At the r²SCAN ΔSCF on r²SCAN+rVV10 geometries level, a surface Zr atom (bonded to 6 O, and to O of the adsorbate; 1.6 Å below the adsorbate-free surface's top heavy atom; one of 2 alike) beside intact adsorbed hexafluoroacetylacetone (enol) on hydroxylated m-ZrO2(-111) slab with 4.5 bridge-bonded OH per nm² of surface (areal coverage of 0.75 per square nanometer) (remark: its lab check passed, but had no case like this; at best metastable, as a reacted form is lower; a bond of the surface opens; less sure for a transition metal in a compound) shows a core-level Zr 3d5/2 binding-energy shift (relative to the substrate's own line) of -0.19 eV, an initial-state part of the Zr 3d5/2 shift (relative to the substrate's own line) of -0.29 eV and a final-state (screening) part of the Zr 3d5/2 shift (relative to the substrate's own line) of 0.10 eV.